Computed values

formula & symmetry & method & remark & energy of mixing from InSnI3 and InSnBr3 in the C2/m structure [meV/atom] \\
\hline
InSnIBr2 & C2/m & DFT (LDA) & doubtful: it includes the strain energy of another functional's geometry & 3.141 \\